RhPdZnAl (P4mm), -1.5% uniaxial strain along [110]; SOGGA; volume: 13.3 Å³/atom
ScCu2Ga3 (P6/mmm); HSE06 hybrid DFT; bulk modulus: 100 GPa
ScHf2Pt3 (P4/mmm); PET-OMAD-S (machine-learned potential); energy of formation: -1.04 eV/atom
Ga3Sb2 (P-3m1); WC; density of states within about 0.2 eV of the Fermi level: 0.364 states/eV per atom
LiNbO2 (R3m); evGW@r²SCAN; calculated band gap: 2.66 eV
K3Na6As2P (Immm), -3% biaxial strain in the (010) plane; r2SCAN meta-GGA (remark: without LO-TO splitting); top optical phonon: 213 cm-1
ZnAg3Zr4Bi4 (I4mm); PET-OMat-S (machine-learned potential) (remark: without LO-TO splitting); top optical phonon: 213 cm-1
Au2AgIn (P4/mmm); PET-OMAD-S (machine-learned potential); bulk modulus: 113 GPa